amorphous In-Ga-Zn oxide (In:Ga:Zn = 1:1:4), Zn atom (bonded to 4 O at 1.94 to 1.99 Å) (the higher in coupling of 2 such), defect-free, quenched sample 3
functional: r²SCAN with semicore states
remark: such values missed their lab check; a learned potential made the glass
⁶⁷Zn quadrupolar coupling constant C_Q: 16.0 MHz

amorphous In-Ga-Zn-O (In:Ga:Zn = 3:1:2), Zn atom (bonded to 4 O; 3.64 Å from the defect) at an O vacancy holding one H (charge +1; as H on metal; the missing O was bonded to 3 In and 1 Zn; nearest metals Zn at 1.8 Å, In at 2.1 Å, In at 2.5 Å, In at 2.6 Å and Zn at 3.6 Å)
functional: LAK on r²SCAN geometries
remark: such values missed their lab check; a learned potential made the glass
⁶⁷Zn quadrupolar coupling constant C_Q: -30.6 MHz

low-density non-crystalline InGaZnO4 (mass density 4.75 g/cm³), Zn atom (bonded to 3 O and 1 H; to 3 O without the defect; 1.69 Å from the defect) at an O vacancy holding one H (charge -1; as H on metal; the missing O was bonded to 2 Ga and 1 Zn; nearest metals Zn at 1.7 Å, Ga at 1.7 Å, Ga at 2.9 Å, Ga at 3.5 Å and In at 3.8 Å)
functional: r²SCAN
remark: such values missed their lab check; a learned potential made the glass; metals trap two of the electrons, and in HSE06 such forms are almost never as stable as charge +1
⁶⁷Zn quadrupolar coupling constant C_Q: -22.5 MHz
asymmetry η_Q of the quadrupole coupling tensor: 0.62

a-InZnO (In:Zn = 1:5), Zn atom (bonded to 4 O; to 5 O without the defect; 2.41 Å from the defect) at interstitial H (charge +1; as a hydroxyl; nearest metals Zn at 2.4 Å, Zn at 2.5 Å, Zn at 2.6 Å, Zn at 2.6 Å and Zn at 2.7 Å)
functional: r²SCAN
remark: such values missed their lab check; a learned potential made the glass; includes a lasting rearrangement of the glass
⁶⁷Zn quadrupolar coupling constant C_Q: 18.7 MHz
asymmetry η_Q of the quadrupole coupling tensor: 0.10

amorphous In-Ga-Zn oxide (In:Ga:Zn = 1:3:2), Zn atom (bonded to 5 O; 2.71 Å from the defect) at interstitial H (charge -1; as H on metal; nearest metals Zn at 1.6 Å, Ga at 2.2 Å, Zn at 2.7 Å, Ga at 2.9 Å and In at 3.0 Å)
functional: HSE06 on r²SCAN geometries
remark: such values missed their lab check; a learned potential made the glass; usually not the lowest form at this charge
⁶⁷Zn quadrupolar coupling constant C_Q: 22.8 MHz

amorphous In-Ga-Zn oxide (In:Ga:Zn = 2:1:3), Zn atom (bonded to 4 O; 3.46 Å from the defect) at an O vacancy holding one H (charge +1; as H on metal; the missing O was bonded to 1 In and 2 Zn; nearest metals Zn at 2.0 Å, Zn at 2.2 Å, In at 2.5 Å, Zn at 3.0 Å and In at 3.1 Å)
functional: LAK on r²SCAN geometries
remark: such values missed their lab check; a learned potential made the glass
⁶⁷Zn quadrupolar coupling constant C_Q: -26.3 MHz

amorphous In-Zn oxide (In:Zn = 5:1), Zn atom (neighbours O at 1.94, 1.98 and 2.05 Å; H at 1.73 Å; nearest metal Zn at 3.07 Å; 1.73 Å from the defect) at an O vacancy holding two H (charge +2; as one H on metal and a hydroxyl; the missing O was bonded to 4 In and 1 Zn; nearest metals Zn at 2.0 Å, In at 2.3 Å, In at 2.6 Å, In at 2.7 Å and In at 2.8 Å)
functional: r²SCAN
remark: such values missed their lab check; a learned potential made the glass
⁶⁷Zn quadrupolar coupling constant C_Q: 22.0 MHz
asymmetry η_Q of the quadrupole coupling tensor: 0.28

a-GaZnO (Ga:Zn = 1:1), Zn atom (bonded to 4 O at 1.91 to 2.08 Å), non-defective cell, melt-quench realization 1
functional: HSE06 on r²SCAN geometries
remark: such values missed their lab check; a learned potential made the glass
⁶⁷Zn quadrupolar coupling constant C_Q: -26.2 MHz

a-InZnO (In:Zn = 1:3), Zn atom (bonded to 4 O; 3.67 Å from the defect) at interstitial H (charge -1; as H on metal; nearest metals Zn at 1.8 Å, Zn at 1.9 Å, In at 2.1 Å, Zn at 2.9 Å and Zn at 3.0 Å)
functional: HSE06 on r²SCAN geometries
remark: such values missed their lab check; a learned potential made the glass; usually not the lowest form at this charge
⁶⁷Zn quadrupolar coupling constant C_Q: 20.8 MHz

amorphous In-Ga-Zn-O (In:Ga:Zn = 2:1:2), Zn atom (bonded to 4 O; 3.64 Å from the defect) at interstitial H (charge -1; as H on metal; nearest metals Zn at 1.6 Å, In at 2.0 Å, Zn at 2.8 Å, Zn at 3.5 Å and Zn at 3.6 Å)
functional: HSE06 on r²SCAN geometries
remark: such values missed their lab check; a learned potential made the glass; usually not the lowest form at this charge
⁶⁷Zn quadrupolar coupling constant C_Q: 32.8 MHz

amorphous In-Ga-Zn oxide (In:Ga:Zn = 1:3:6), Zn atom (bonded to 3 O; to 4 O without the defect; 1.36 Å from the defect) at an O vacancy holding one H (charge -1; as H on metal; the missing O was bonded to 1 Ga and 3 Zn; nearest metals Zn at 1.4 Å, Zn at 1.4 Å, Zn at 1.6 Å, Zn at 3.4 Å and Zn at 3.4 Å)
functional: HSE06 on r²SCAN geometries
remark: such values missed their lab check; a learned potential made the glass; metals trap two of the electrons, and in HSE06 such forms are almost never as stable as charge +1
⁶⁷Zn quadrupolar coupling constant C_Q: 13.0 MHz

amorphous In-Ga-Zn-O (In:Ga:Zn = 10:1:1), Zn atom (bonded to 4 O at 1.89 to 2.04 Å), non-defective cell, melt-quench realization 4
functional: r²SCAN with semicore states
remark: such values missed their lab check; a learned potential made the glass
⁶⁷Zn quadrupolar coupling constant C_Q: -19.7 MHz